Relaxed structures from a DFT study of interstitial H in amorphous In-Mg-Zn oxide (In:Mg:Zn = 3:1:2)

They can include metastable forms and reference structures, such as a clean host or a free molecule. Learned potentials proposed many of the starting structures, and made any amorphous part.

A periodic cell (HIn36Mg12O90Zn24, charge +1), relaxed in r2SCAN:
163
Lattice="12.8256 0 0 0 12.8256 0 0 0 12.8256" pbc="T T T"
In 1.702 10.093 0.079
Zn 2.081 3.025 0.162
O 4.44 11.761 0.299
O 9.829 11.657 0.502
O 11.756 7.727 0.694
In 3.133 5.724 0.931
Zn 6.438 5.601 0.965
In 5.894 8.574 1.025
In 10.854 9.735 0.986
O 2.113 1.339 1.237
In 11.014 5.734 1.183
O 7.543 7.285 1.192
In 12.199 2.649 1.316
O 12.632 10.7 1.276
Mg 0.555 12.601 1.27
O 10.398 3.7 1.409
O 7.503 4.048 1.419
O 6.968 0.496 1.514
O 4.848 6.757 1.465
O 7.25 10.386 1.457
In 9.562 0.571 1.809
O 2.743 3.876 1.945
O 1.776 9.099 1.871
O 11.78 0.758 2.08
Zn 0.506 7.474 2.071
In 5.626 11.713 2.135
Zn 6.802 2.325 2.232
O 12.525 5.688 2.575
O 4.957 9.455 2.643
O 2.235 6.542 2.717
O 9.812 9.133 2.724
In 3.471 1.879 2.78
Zn 8.581 7.547 2.798
O 9.788 6.07 2.932
O 8.682 2.086 3.065
In 3.266 8.316 3.053
O 0.154 2.964 3.237
O 1.273 12.171 3.191
O 4.203 12.689 3.22
O 5.271 2.661 3.266
In 8.945 4.137 3.304
In 0.573 10.21 3.377
In 8.491 10.611 3.353
In 1.428 4.652 3.455
O 9.524 12.329 3.616
O 12.454 8.344 3.654
In 0.381 1.051 3.924
O 6.575 10.983 4.085
In 11.468 6.209 4.394
O 7.378 7.468 4.374
O 2.473 9.898 4.543
Mg 8.769 0.963 4.617
O 2.437 1.474 4.644
In 5.941 8.953 4.565
Mg 10.922 9.197 4.585
O 7.386 4.077 4.751
In 2.912 12.087 4.755
O 4.234 7.748 4.854
Mg 6.133 2.553 4.97
O 10.267 4.329 5.022
O 11.964 10.875 4.955
O 2.805 4.554 5.072
O 0.096 4.92 5.203
O 9.09 9.788 5.281
Zn 6.826 5.763 5.392
O 7.059 0.875 5.537
Zn 11.85 3.259 5.57
Mg 3.963 5.978 5.567
O 12.431 1.339 5.821
O 10.785 7.56 5.814
Zn 8.843 7.917 5.83
Zn 11.06 12.419 5.789
Mg 3.158 2.83 5.885
In 6.31 11.702 6.019
Zn 3.125 8.899 6.059
O 9.828 1.059 6.244
O 4.973 2.593 6.526
O 5.945 9.626 6.523
O 1.53 11.967 6.498
O 4.332 12.151 6.462
O 8.199 6.235 6.683
Zn 0.088 10.642 6.653
In 1.372 5.042 6.805
O 5.42 5.478 6.783
In 9.436 4.522 6.978
Zn 1.188 1.05 7.136
O 2.816 6.629 7.058
Zn 9.311 10.422 7.129
In 8.04 1.148 7.428
O 1.893 3.1 7.368
O 7.86 11.72 7.461
Zn 4.714 1.027 7.635
O 11.241 3.54 7.55
O 11.011 11.39 7.599
Mg 5.931 3.772 7.736
Zn 10.987 1.628 7.821
O 0.165 9.093 7.784
O 0.104 6.285 7.93
Mg 11.323 7.668 7.868
O 3.153 9.356 7.88
O 7.939 3.332 7.976
O 9.255 8.691 8.054
In 2.946 11.513 8.117
Zn 1.542 7.722 8.213
Zn 5.123 9.198 8.213
O 2.938 0.842 8.354
In 8.031 7.06 8.525
In 4.26 6.096 8.58
O 6.348 0.881 8.697
O 10.051 5.884 8.651
O 12.743 1.285 8.79
Mg 11.975 4.877 8.882
H 0.076 2.239 9.006
O 5.826 7.497 9.035
O 9.472 1.062 9.072
Mg 2.369 2.552 9.262
O 4.663 4.12 9.267
Zn 10.197 12.074 9.289
O 5.061 10.826 9.397
In 6.973 11.817 9.386
O 1.42 11.497 9.527
In 12.666 10.171 9.617
Mg 8.682 2.723 9.804
O 0.6 3.668 9.794
O 2.552 6.681 9.77
O 11.332 8.546 9.902
Mg 9.475 9.061 10.122
O 8.756 10.915 10.156
O 8.316 7.37 10.522
Zn 10.065 5.606 10.582
O 11.624 11.824 10.62
In 0.64 0.243 10.709
O 10.156 3.587 10.792
O 12.112 5.787 10.762
Zn 6.322 7.322 10.974
O 2.212 1.675 11.071
In 1.379 5.158 11.073
O 7.318 2.966 11.25
Zn 12.029 3.11 11.207
Zn 2.653 7.901 11.223
O 0.917 9.121 11.202
In 5.201 3.808 11.293
In 12.325 7.654 11.536
In 4.924 10.593 11.478
O 6.699 12.048 11.489
O 5.974 5.67 11.858
O 6.41 9.117 11.876
Zn 10.658 0.097 12.016
O 3.192 4.388 12.005
O 12.145 1.343 12.102
O 9.567 9.125 12.24
O 3.56 9.21 12.208
In 6.892 1.129 12.326
O 4.951 1.953 12.328
In 8.151 10.717 12.347
O 1.577 12.079 12.431
In 3.327 0.56 12.469
O 9.591 5.717 12.47
O 1.642 6.71 12.506
Zn 8.695 7.426 12.491
O 9.113 1.382 12.68
In 8.933 3.586 12.659
O 0.291 3.903 12.738

A periodic cell (HIn36Mg12O90Zn24, charge +1), relaxed in HSE06:
163
Lattice="12.8256 0 0 0 12.8256 0 0 0 12.8256" pbc="T T T"
In 1.697 10.104 0.085
Zn 2.111 3.061 0.199
O 4.461 11.794 0.28
O 9.827 11.654 0.524
O 11.745 7.715 0.695
Zn 6.471 5.589 0.938
In 3.142 5.747 0.927
In 5.917 8.546 1.041
In 10.858 9.734 0.993
O 2.169 1.357 1.227
In 11.007 5.736 1.219
O 7.573 7.283 1.198
In 12.201 2.647 1.278
O 12.621 10.706 1.285
Mg 0.55 12.601 1.274
O 10.421 3.705 1.406
O 7.534 4.039 1.425
O 4.879 6.731 1.407
O 6.938 0.512 1.516
O 7.248 10.397 1.474
In 9.586 0.573 1.827
O 1.777 9.138 1.882
O 2.778 3.913 1.953
O 11.784 0.776 2.073
Zn 0.498 7.5 2.093
In 5.626 11.72 2.124
Zn 6.811 2.333 2.246
O 12.518 5.714 2.607
O 4.96 9.426 2.626
O 2.24 6.572 2.698
O 9.809 9.141 2.72
In 3.492 1.883 2.779
Zn 8.603 7.539 2.806
O 9.789 6.045 2.96
O 8.7 2.082 3.073
O 0.22 2.977 3.148
In 3.233 8.359 3.086
O 1.256 12.203 3.193
O 4.215 12.689 3.22
O 5.274 2.656 3.281
In 8.941 4.123 3.324
In 1.442 4.675 3.441
In 0.574 10.243 3.387
In 8.5 10.614 3.362
O 9.51 12.337 3.629
O 12.475 8.39 3.654
In 0.392 1.1 3.894
O 6.585 10.955 4.093
In 11.463 6.166 4.423
O 7.402 7.463 4.393
In 5.964 8.923 4.506
O 2.528 9.966 4.531
Mg 8.733 0.963 4.622
O 2.442 1.494 4.629
Mg 10.93 9.192 4.575
O 7.386 4.064 4.749
In 2.896 12.125 4.739
O 4.244 7.737 4.817
O 11.952 10.876 4.945
Mg 6.121 2.557 4.984
O 10.252 4.326 5.053
O 2.798 4.573 5.066
O 0.096 4.88 5.202
O 9.085 9.761 5.273
Zn 6.833 5.751 5.406
O 7.029 0.865 5.541
Zn 11.829 3.255 5.618
Mg 3.949 6.001 5.58
Zn 11.035 12.433 5.747
O 12.402 1.342 5.766
O 10.812 7.549 5.804
Mg 3.16 2.848 5.877
Zn 8.877 7.889 5.85
Zn 3.424 9.123 6.04
In 6.23 11.705 5.994
O 9.79 1.063 6.248
O 5.602 9.647 6.423
O 4.963 2.597 6.539
O 1.489 11.982 6.485
O 4.283 12.19 6.458
O 8.206 6.216 6.713
Zn 0.036 10.653 6.666
In 1.38 5.039 6.793
O 5.419 5.477 6.763
In 9.426 4.501 7.007
Zn 1.153 1.063 7.102
O 2.835 6.566 7.1
Zn 9.283 10.419 7.114
O 1.874 3.088 7.345
In 8.009 1.117 7.426
O 7.767 11.658 7.431
O 11.225 3.528 7.577
O 10.965 11.412 7.561
Zn 4.695 1.036 7.659
Mg 5.944 3.786 7.72
Zn 10.943 1.614 7.839
O 0.139 9.111 7.811
O 0.113 6.292 7.897
Mg 11.356 7.68 7.87
O 3.115 9.384 7.901
O 7.939 3.306 7.978
O 9.257 8.676 8.04
Zn 1.583 7.755 8.141
In 2.87 11.53 8.095
Zn 5.096 9.198 8.28
O 2.912 0.829 8.351
In 4.275 6.084 8.588
In 8.076 7.037 8.55
O 6.345 0.852 8.698
O 10.044 5.858 8.674
O 12.726 1.283 8.778
Mg 12.003 4.889 8.865
H 0.032 2.235 8.987
O 5.834 7.494 9.021
O 9.436 1.032 9.069
Mg 2.281 2.498 9.248
O 4.747 4.155 9.271
Zn 10.196 12.049 9.283
O 5.109 10.801 9.44
In 6.98 11.807 9.398
O 1.391 11.486 9.537
In 12.665 10.144 9.659
Mg 8.675 2.698 9.814
O 0.613 3.673 9.783
O 2.575 6.676 9.78
O 11.326 8.532 9.931
Mg 9.475 9.06 10.131
O 8.753 10.902 10.144
O 8.306 7.401 10.526
Zn 10.113 5.552 10.6
O 11.618 11.816 10.617
In 0.629 0.222 10.723
O 12.147 5.779 10.742
O 10.16 3.55 10.809
O 2.197 1.634 11.046
Zn 6.323 7.318 10.964
In 1.417 5.155 11.055
Zn 12.058 3.107 11.196
Zn 2.629 7.911 11.221
O 0.882 9.117 11.244
O 7.342 2.938 11.274
In 5.221 3.805 11.284
In 4.941 10.588 11.504
O 6.739 12.043 11.503
In 12.326 7.624 11.55
O 6.029 5.643 11.831
O 6.395 9.102 11.909
Zn 10.657 0.09 12.032
O 3.214 4.395 12.002
O 12.147 1.335 12.098
O 3.525 9.251 12.174
In 6.889 1.12 12.336
O 4.955 1.946 12.277
O 9.566 9.138 12.257
In 3.326 0.57 12.449
In 8.158 10.714 12.369
O 1.574 12.084 12.45
O 9.622 5.709 12.476
O 1.647 6.694 12.497
Zn 8.718 7.417 12.484
O 9.12 1.373 12.72
In 8.951 3.564 12.672
O 0.317 3.889 12.723

A periodic cell (HIn36Mg12O90Zn24, net moment 1 μB), relaxed in r2SCAN:
163
Lattice="12.8256 0 0 0 12.8256 0 0 0 12.8256" pbc="T T T"
Zn 2.136 3.023 0.244
O 4.426 11.784 0.304
O 9.78 11.556 0.444
O 11.786 7.85 0.609
In 11.021 5.833 0.824
In 3.311 5.702 0.927
Mg 0.442 0.059 0.985
In 10.813 9.723 0.966
Zn 6.504 5.574 1.098
O 7.6 7.28 1.124
In 5.932 8.54 1.1
O 2.196 1.333 1.224
O 12.553 10.851 1.197
O 10.378 3.793 1.371
O 7.255 10.333 1.425
O 7.548 4.004 1.483
O 6.95 0.456 1.6
O 4.932 6.746 1.666
Zn 0.627 7.38 1.73
In 9.76 0.626 1.812
In 12.285 3.16 1.781
O 1.781 9.161 1.785
O 2.769 3.875 2.027
In 5.598 11.674 2.115
O 11.927 1.075 2.154
Zn 6.912 2.271 2.33
O 12.546 5.449 2.277
O 4.904 9.489 2.647
O 9.865 6.126 2.734
O 2.249 6.574 2.664
Zn 8.623 7.569 2.737
O 9.794 9.171 2.702
In 3.521 1.855 2.847
O 8.839 2.073 3.11
In 3.199 8.345 3.111
In 9.057 4.165 3.225
In 0.521 10.215 3.167
O 1.322 12.146 3.23
O 5.327 2.656 3.266
In 8.504 10.672 3.32
O 4.288 12.668 3.34
O 12.389 8.273 3.396
In 1.63 4.777 3.549
O 9.659 12.319 3.55
O 0.185 3.074 3.753
In 0.4 0.996 4.007
In 11.516 6.391 4.102
O 6.595 10.942 4.089
O 7.492 7.499 4.379
In 5.977 8.913 4.528
Mg 10.91 9.18 4.525
Mg 8.94 0.918 4.674
O 2.455 1.508 4.685
O 7.499 4.044 4.687
O 4.354 7.598 4.739
O 2.33 9.668 4.686
In 2.914 12.116 4.775
O 10.416 4.463 4.925
O 12.117 10.652 4.932
Mg 6.17 2.568 4.984
O 0.286 5.469 5.072
O 2.921 4.534 5.212
O 9.131 9.852 5.244
Zn 7.057 5.747 5.308
Zn 12.124 3.685 5.423
O 7.138 0.878 5.488
Mg 4.209 5.919 5.695
O 10.826 7.579 5.76
O 12.463 0.765 5.9
Zn 8.898 7.944 5.951
In 6.205 11.752 5.959
Zn 11.221 12.032 6.019
Zn 3.422 8.722 6.142
Zn 0.751 10.014 6.101
Mg 3.096 2.8 6.259
H 0.685 3.199 6.328
O 9.873 0.876 6.42
O 5.484 9.637 6.431
O 1.721 11.661 6.457
O 5.061 2.732 6.554
O 4.322 12.282 6.561
In 1.511 5.317 6.737
O 8.372 6.155 6.702
O 5.764 5.655 6.899
In 9.575 4.509 6.973
O 3.007 6.798 7.05
Zn 9.051 10.394 7.115
Zn 1.045 0.453 7.311
O 11.446 3.51 7.27
In 8.022 1.11 7.439
O 7.651 11.699 7.445
Zn 11.379 1.568 7.48
O 0.236 8.954 7.599
Zn 4.62 1.161 7.691
Mg 11.511 7.471 7.71
O 2.703 1.394 7.77
Mg 6.135 3.806 7.768
O 8.385 8.657 7.82
O 10.805 11.125 7.752
O 8.123 3.257 7.978
O 2.627 4.095 8.02
O 0.21 6.25 8.023
O 3.088 9.292 7.979
In 3.079 11.377 8.119
In 7.221 6.919 8.25
Zn 1.649 7.793 8.345
Zn 5.045 9.188 8.331
O 10.377 5.678 8.628
O 6.222 0.988 8.675
In 3.915 5.747 8.749
O 12.806 1.277 8.758
Mg 12.106 4.706 8.752
Mg 1.821 2.576 9.169
O 5.363 7.453 9.164
In 12.439 10.243 9.167
O 1.332 11.532 9.231
Zn 10.008 11.987 9.344
O 8.866 0.688 9.399
O 5.29 4.37 9.423
O 11.036 8.561 9.435
O 4.983 10.917 9.399
In 6.962 11.99 9.441
Mg 9.091 8.83 9.697
Mg 8.619 2.569 9.875
O 2.342 6.622 9.89
O 0.425 3.777 10.014
O 8.56 10.687 10.109
O 8.001 7.193 10.248
Zn 10.102 5.384 10.49
O 11.543 11.703 10.514
In 0.569 0.168 10.557
O 2.243 1.518 10.827
O 10.165 3.387 10.809
Zn 6.092 7.182 10.99
O 0.611 9.145 11.046
Zn 2.399 7.927 11.244
Zn 12.023 2.85 11.307
In 1.168 5.231 11.313
In 11.732 7.988 11.311
O 7.31 2.885 11.354
In 5.225 3.753 11.387
O 11.91 5.936 11.359
In 4.878 10.577 11.499
O 6.682 11.993 11.539
O 6.296 9.027 11.902
O 3.151 4.35 12.032
O 3.327 9.336 12.013
Zn 10.617 12.793 11.957
O 12.188 1.063 12.117
O 5.784 5.654 12.093
O 9.631 8.912 12.071
Zn 8.487 7.305 12.215
In 8.142 10.55 12.249
O 9.38 5.611 12.307
O 1.56 12.094 12.305
In 3.294 0.551 12.363
In 6.884 1.048 12.423
O 4.94 1.902 12.363
O 9.138 1.311 12.743
In 8.924 3.507 12.667
O 1.739 6.724 12.722
O 0.307 3.703 12.801
In 1.481 10.118 12.773

A periodic cell (HIn36Mg12O90Zn24, net moment 1 μB), relaxed in HSE06:
163
Lattice="12.8256 0 0 0 12.8256 0 0 0 12.8256" pbc="T T T"
O 9.152 1.264 0.019
O 0.35 3.742 0.001
Zn 2.187 3.075 0.307
O 4.434 11.789 0.286
O 11.716 7.741 0.48
O 9.806 11.534 0.461
Mg 0.479 0.089 0.941
In 3.304 5.723 0.918
In 10.816 9.677 0.889
Zn 6.527 5.599 1.095
In 10.84 5.896 1.087
O 7.659 7.289 1.123
In 5.994 8.553 1.106
O 12.553 10.803 1.147
O 2.267 1.352 1.206
O 7.262 10.366 1.426
O 6.872 0.49 1.547
O 10.346 3.813 1.514
O 7.561 4.034 1.558
O 4.932 6.776 1.604
Zn 0.609 7.334 1.686
O 1.795 9.131 1.736
In 12.281 3.2 1.775
In 9.78 0.627 1.899
O 11.932 1.091 2.12
O 2.828 3.896 2.059
In 5.595 11.688 2.097
Zn 6.88 2.26 2.33
O 12.503 5.456 2.303
O 2.254 6.565 2.643
O 9.777 9.214 2.642
O 4.93 9.477 2.642
Zn 8.588 7.624 2.79
In 3.547 1.866 2.873
O 9.802 6.147 2.925
O 8.787 2.075 3.138
In 3.228 8.332 3.059
In 0.544 10.175 3.083
O 1.308 12.125 3.198
O 5.343 2.677 3.342
In 9.037 4.142 3.32
O 12.357 8.225 3.286
In 8.524 10.73 3.336
O 4.291 12.675 3.336
In 1.668 4.776 3.563
O 0.259 3.045 3.694
O 9.65 12.391 3.687
In 0.379 0.969 3.958
O 6.606 10.945 4.094
In 11.563 6.375 4.182
O 7.484 7.49 4.442
Mg 10.892 9.159 4.407
In 5.978 8.919 4.527
O 2.356 9.672 4.645
O 2.431 1.492 4.672
O 4.357 7.583 4.707
In 2.901 12.134 4.742
Mg 8.956 1.071 4.78
O 12.189 10.527 4.84
O 7.612 4.009 4.933
Mg 6.187 2.561 5.047
O 10.425 4.438 4.995
O 0.324 5.423 5.057
O 2.896 4.506 5.245
O 9.151 9.829 5.202
Zn 12.103 3.59 5.304
Zn 7.077 5.778 5.4
O 7.136 0.864 5.539
Mg 4.147 5.925 5.703
O 10.861 7.65 5.723
O 12.277 0.782 5.789
Zn 8.923 7.908 5.981
Zn 0.858 9.993 6.019
In 6.196 11.76 5.95
Zn 11.462 11.879 5.96
Zn 3.433 8.697 6.095
Mg 3.096 2.786 6.237
O 5.492 9.648 6.418
O 1.658 11.737 6.404
O 9.665 1.906 6.455
O 5.03 2.667 6.582
O 4.296 12.256 6.569
In 9.27 4.121 6.793
In 1.446 5.26 6.786
O 8.47 6.096 6.816
O 5.726 5.682 6.871
O 2.943 6.81 7.029
Zn 9.024 10.415 7.048
Zn 0.928 0.543 7.222
O 12.714 3.584 7.15
O 7.668 11.764 7.443
In 7.838 1.22 7.529
Mg 11.654 7.76 7.535
H -0.001 2.74 7.638
O 0.277 9.106 7.598
O 10.744 11.268 7.647
Zn 4.561 1.115 7.706
O 2.618 1.441 7.725
Zn 10.922 1.389 7.842
Mg 5.942 3.868 7.788
O 8.357 8.679 7.797
O 0.104 6.359 7.929
O 3.058 9.309 7.91
O 2.714 4.166 8.033
O 7.767 3.275 8.071
In 3 11.37 8.067
In 7.24 6.901 8.255
Zn 1.621 7.805 8.3
Zn 4.998 9.159 8.296
O 12.63 1.276 8.652
O 10.239 4.425 8.691
O 6.137 0.833 8.763
Mg 12.185 4.784 8.817
In 3.883 5.821 8.76
O 9.33 1 9.085
O 5.38 7.449 9.144
Mg 2.044 2.668 9.204
In 12.435 10.287 9.223
O 1.301 11.571 9.207
O 11.005 8.601 9.327
Zn 9.945 11.997 9.348
O 4.904 10.831 9.423
In 6.802 11.797 9.386
O 5.209 4.429 9.464
Mg 9.073 8.87 9.673
Mg 8.856 2.846 9.767
O 2.293 6.652 9.864
O 0.535 3.705 10.017
O 8.549 10.752 10.055
O 8.037 7.201 10.219
In 0.596 0.213 10.514
Zn 10.221 5.148 10.546
O 11.519 11.759 10.479
O 2.314 1.457 10.742
O 12.017 5.948 10.707
Zn 6.114 7.196 10.976
O 0.518 9.158 11.035
O 10.26 3.26 11.131
Zn 2.3 7.934 11.241
In 11.691 7.904 11.193
Zn 12.137 2.826 11.345
O 7.418 2.89 11.338
In 1.199 5.212 11.282
In 5.314 3.771 11.384
In 4.844 10.539 11.531
O 6.702 11.985 11.5
O 6.288 9.027 11.903
O 3.187 4.381 12.048
O 9.616 8.945 11.989
O 3.256 9.344 11.963
Zn 10.66 12.815 12.017
O 12.276 1.029 12.123
O 5.901 5.646 12.074
Zn 8.533 7.285 12.177
In 3.329 0.566 12.337
O 4.981 1.916 12.291
O 9.513 5.63 12.328
In 8.149 10.59 12.259
O 1.587 12.107 12.279
In 6.912 1.049 12.36
O 1.686 6.695 12.702
In 1.457 10.142 12.74
In 8.94 3.455 12.771

A periodic cell (HIn36Mg12O90Zn24, charge -1), relaxed in r2SCAN:
163
Lattice="12.8256 0 0 0 12.8256 0 0 0 12.8256" pbc="T T T"
Zn 2.156 3.042 0.26
O 4.427 11.793 0.294
O 9.776 11.557 0.438
O 11.781 7.862 0.607
In 11.015 5.842 0.827
In 3.319 5.712 0.919
Mg 0.444 0.07 0.983
In 10.808 9.726 0.964
Zn 6.511 5.577 1.118
O 7.601 7.286 1.13
In 5.929 8.54 1.103
O 2.21 1.34 1.22
O 12.543 10.861 1.193
O 10.389 3.792 1.371
O 7.248 10.337 1.421
O 7.561 4.009 1.49
O 6.94 0.465 1.593
O 4.939 6.749 1.687
Zn 0.62 7.372 1.738
In 9.786 0.639 1.811
In 12.31 3.191 1.782
O 1.77 9.169 1.786
O 2.793 3.888 2.028
O 11.93 1.09 2.14
In 5.596 11.679 2.108
Zn 6.929 2.276 2.333
O 12.552 5.463 2.253
O 4.898 9.492 2.647
O 9.871 6.132 2.732
O 2.257 6.58 2.652
Zn 8.623 7.565 2.746
O 9.785 9.174 2.698
In 3.526 1.853 2.852
O 8.848 2.072 3.114
In 3.19 8.354 3.11
In 9.087 4.164 3.246
In 0.501 10.218 3.167
O 1.301 12.15 3.225
O 5.338 2.644 3.264
In 8.499 10.672 3.317
O 4.276 12.654 3.33
O 12.377 8.277 3.387
O 9.656 12.317 3.536
In 1.663 4.787 3.576
O 0.228 3.092 3.725
In 0.404 1.024 4
In 11.531 6.367 4.121
O 6.591 10.946 4.083
O 7.479 7.495 4.377
In 5.969 8.915 4.532
Mg 10.901 9.163 4.524
Mg 8.935 0.905 4.672
O 2.467 1.481 4.68
O 7.508 4.039 4.692
O 4.338 7.613 4.748
O 2.319 9.682 4.682
In 2.898 12.098 4.766
O 10.445 4.484 4.918
O 12.1 10.639 4.936
Mg 6.166 2.572 4.988
O 0.339 5.531 5.063
O 2.984 4.519 5.2
O 9.12 9.845 5.241
Zn 7.045 5.743 5.306
O 7.129 0.874 5.482
Zn 12.198 3.691 5.489
Mg 4.192 5.932 5.709
O 10.818 7.576 5.766
O 12.436 0.757 5.872
Zn 8.895 7.935 5.959
In 6.199 11.75 5.959
Zn 11.204 12.025 6.016
Zn 3.374 8.692 6.144
Zn 0.727 10.014 6.112
Mg 3.072 2.787 6.243
O 9.853 0.825 6.417
H 0.858 3.297 6.42
O 5.512 9.648 6.432
O 1.693 11.668 6.46
O 5.057 2.722 6.557
O 4.307 12.27 6.551
O 8.359 6.15 6.702
In 1.512 5.179 6.777
O 5.758 5.669 6.891
In 9.561 4.503 6.959
O 2.969 6.776 7.047
Zn 9.043 10.386 7.115
Zn 1.037 0.511 7.252
O 11.328 3.472 7.322
In 8.013 1.112 7.438
O 7.647 11.697 7.445
Zn 11.361 1.565 7.469
O 0.227 8.931 7.599
Zn 4.614 1.152 7.682
Mg 11.501 7.427 7.722
O 2.702 1.389 7.764
Mg 6.119 3.815 7.765
O 8.379 8.648 7.825
O 10.8 11.107 7.755
O 8.093 3.249 7.973
O 0.204 6.197 8.023
O 3.084 9.293 7.961
O 2.753 4.112 8.124
In 3.054 11.378 8.111
In 7.216 6.902 8.261
Zn 1.621 7.731 8.311
Zn 5.039 9.201 8.311
O 10.362 5.718 8.632
O 6.21 0.974 8.674
O 12.797 1.238 8.743
Mg 12.059 4.661 8.733
In 3.936 5.768 8.764
Mg 1.85 2.59 9.162
O 5.363 7.479 9.165
In 12.438 10.228 9.167
O 1.347 11.479 9.275
Zn 10.008 11.991 9.335
O 8.861 0.69 9.402
O 5.413 4.473 9.448
O 11.036 8.555 9.444
O 4.978 10.918 9.4
In 6.958 11.984 9.439
Mg 9.09 8.825 9.695
Mg 8.625 2.582 9.862
O 2.338 6.634 9.894
O 0.421 3.769 9.996
O 8.556 10.684 10.106
O 7.99 7.2 10.257
In 0.572 0.161 10.537
Zn 10.107 5.396 10.488
O 11.537 11.692 10.511
O 2.252 1.501 10.802
O 10.171 3.395 10.808
Zn 6.084 7.181 10.991
O 0.604 9.144 11.061
Zn 2.385 7.939 11.243
Zn 12.033 2.845 11.298
In 1.174 5.228 11.29
In 11.731 7.98 11.314
O 7.324 2.89 11.356
In 5.245 3.772 11.377
O 11.912 5.929 11.38
In 4.869 10.577 11.494
O 6.683 11.996 11.538
O 6.287 9.03 11.906
O 3.165 4.353 12.019
O 3.323 9.338 12.025
Zn 10.622 12.785 11.951
O 12.19 1.057 12.101
O 5.773 5.671 12.122
O 9.62 8.914 12.073
Zn 8.48 7.306 12.218
In 8.138 10.55 12.246
O 4.947 1.911 12.336
O 9.377 5.615 12.306
O 1.56 12.101 12.309
In 3.295 0.56 12.351
In 6.889 1.054 12.417
O 9.143 1.313 12.746
In 8.937 3.509 12.669
O 1.74 6.717 12.714
O 0.328 3.693 12.784
In 1.473 10.127 12.776

A periodic cell (HIn36Mg12O90Zn24, charge -1), relaxed in HSE06:
163
Lattice="12.8256 0 0 0 12.8256 0 0 0 12.8256" pbc="T T T"
Zn 2.173 3.061 0.291
O 4.436 11.809 0.27
O 9.771 11.553 0.431
O 11.752 7.862 0.609
Mg 0.427 0.097 0.945
In 3.298 5.718 0.94
In 10.99 5.857 0.86
In 10.796 9.732 0.963
Zn 6.527 5.572 1.083
O 7.607 7.293 1.128
In 5.934 8.528 1.108
O 2.245 1.343 1.217
O 12.53 10.863 1.198
O 10.389 3.801 1.384
O 7.231 10.346 1.422
O 7.574 4.002 1.485
O 6.89 0.482 1.577
O 4.945 6.728 1.626
Zn 0.608 7.38 1.747
In 9.798 0.656 1.822
In 12.305 3.214 1.788
O 1.758 9.185 1.794
O 2.792 3.902 2.049
O 11.937 1.108 2.133
In 5.587 11.681 2.095
Zn 6.929 2.286 2.337
O 12.54 5.477 2.253
O 4.898 9.463 2.644
O 2.259 6.596 2.665
O 9.772 9.189 2.689
O 9.867 6.13 2.757
Zn 8.623 7.568 2.75
In 3.533 1.824 2.862
O 8.854 2.073 3.125
In 3.168 8.376 3.125
In 0.483 10.231 3.16
O 5.33 2.611 3.276
In 9.086 4.16 3.259
In 8.488 10.672 3.323
O 1.29 12.148 3.26
O 4.255 12.617 3.327
O 12.368 8.283 3.388
O 9.624 12.323 3.519
In 1.672 4.796 3.584
O 0.235 3.096 3.714
In 0.412 1.036 3.991
In 11.531 6.375 4.131
O 6.586 10.931 4.091
O 7.478 7.507 4.388
In 5.961 8.907 4.528
Mg 10.896 9.167 4.521
Mg 8.918 0.901 4.676
O 2.469 1.48 4.674
O 7.488 4.047 4.659
O 4.335 7.607 4.736
O 2.317 9.678 4.692
In 2.887 12.099 4.775
O 10.43 4.495 4.931
O 12.099 10.634 4.929
Mg 6.168 2.573 4.991
O 0.34 5.53 5.052
O 2.985 4.533 5.205
O 9.124 9.847 5.232
Zn 7.058 5.741 5.317
O 7.122 0.868 5.497
Zn 12.192 3.705 5.474
Mg 4.197 5.938 5.719
O 10.825 7.58 5.767
O 12.436 0.762 5.852
Zn 8.902 7.928 5.962
In 6.192 11.739 5.961
Zn 11.209 12.026 6.014
Zn 3.395 8.697 6.141
Zn 0.722 10.013 6.111
Mg 3.076 2.802 6.253
O 9.846 0.819 6.413
H 0.875 3.304 6.422
O 5.501 9.633 6.421
O 1.693 11.671 6.464
O 5.062 2.731 6.555
O 4.305 12.249 6.56
O 8.366 6.137 6.727
In 1.52 5.184 6.764
O 5.767 5.672 6.884
In 9.577 4.505 6.99
O 2.979 6.772 7.055
Zn 9.033 10.383 7.106
Zn 1.046 0.534 7.234
O 11.34 3.477 7.315
In 8.013 1.103 7.442
O 7.631 11.686 7.444
Zn 11.368 1.573 7.452
O 0.228 8.941 7.617
Zn 4.625 1.152 7.661
Mg 11.515 7.431 7.729
O 10.797 11.097 7.746
O 2.709 1.402 7.755
Mg 6.123 3.824 7.76
O 8.382 8.641 7.819
O 8.102 3.243 7.973
O 0.217 6.201 7.999
O 3.085 9.295 7.957
O 2.74 4.122 8.12
In 3.037 11.364 8.107
In 7.22 6.912 8.259
Zn 1.629 7.728 8.308
Zn 5.034 9.203 8.319
O 10.392 5.703 8.643
O 6.218 0.954 8.664
O 12.801 1.23 8.736
Mg 12.095 4.662 8.714
In 3.923 5.76 8.771
O 5.369 7.467 9.148
Mg 1.854 2.586 9.158
In 12.429 10.229 9.172
O 1.345 11.464 9.279
Zn 9.998 11.972 9.324
O 8.867 0.687 9.39
O 5.382 4.451 9.436
O 4.978 10.912 9.416
In 6.952 11.977 9.439
O 11.039 8.555 9.461
Mg 9.09 8.827 9.69
Mg 8.627 2.567 9.87
O 2.344 6.636 9.906
O 0.432 3.777 10.005
O 8.543 10.678 10.105
O 7.989 7.215 10.247
In 0.577 0.154 10.521
Zn 10.161 5.363 10.505
O 11.537 11.697 10.494
O 2.255 1.473 10.778
O 10.17 3.376 10.828
Zn 6.088 7.186 10.977
O 0.584 9.149 11.095
Zn 12.047 2.841 11.303
In 1.182 5.224 11.304
Zn 2.352 7.944 11.263
In 11.73 7.977 11.325
O 7.338 2.872 11.366
In 5.255 3.77 11.365
O 11.937 5.941 11.379
In 4.866 10.57 11.5
O 6.699 11.997 11.534
O 6.264 9.026 11.92
O 3.176 4.369 12.04
O 3.296 9.366 12.008
Zn 10.627 12.777 11.954
O 12.2 1.042 12.086
O 5.84 5.643 12.076
O 9.61 8.926 12.085
Zn 8.491 7.301 12.209
In 8.134 10.554 12.248
In 3.292 0.566 12.337
O 4.944 1.908 12.284
O 9.398 5.613 12.315
O 1.557 12.109 12.313
In 6.877 1.051 12.412
In 8.942 3.501 12.677
O 1.735 6.708 12.725
O 9.145 1.315 12.778
O 0.338 3.679 12.8
In 1.469 10.146 12.784
